DFT results

We ran PBEsol on WHfN2 (P-6m2) and found that its density of states within about 0.2 eV of the Fermi energy is 0.392 states/eV per atom and its avg. Fermi velocity v_F is 6.306 10⁵ m/s. When AlB2P3 (P3m1) (at 8 GPa) is calculated with r2SCAN, the a is 3.337 Å, the unit-cell edge length c is 8.485 Å, the theoretical density is 2.872 g/cm^3, the ⟨d_NN⟩ is 1.998 Å, the minimum first-shell distance around P is 1.940 Å and the distance from P to its farthest first-shell neighbor is 2.021 Å. When BSi2P (I-42d) is calculated with PBEsol, the enthalpy of formation is -0.18 eV atom⁻¹. We ran HISS on BiSb (R3m) and found that its volume is 33.6 A^3/atom. When ordered Mg0.25Cd0.25Zn0.5S (R3m) is calculated with r2SCAN, the directionally averaged hole effective mass (harmonic mean) is 0.583 m_0. We ran rev-vdW-DF2 on PSeBr (R3m) and found that its enthalpy of formation is -0.23 eV atom⁻¹. We ran r2SCAN on BiCaBaAsO6 (R3) (fixed BaCaBiSbO6 cell) and found that its minimum optical phonon frequency ω_min at the Γ point (imaginary modes negative) is 95.76 cm^-1, its average high-frequency dielectric constant is 5.190, its static refractive index n(0) averaged over directions is 2.278 and its optical birefringence (extraordinary minus ordinary) is -0.107. When AuAt (F-43m) is calculated with r2SCAN (remark: without LO-TO splitting), the maximum zone-center phonon frequency (no LO-TO splitting) is 51 cm^-1.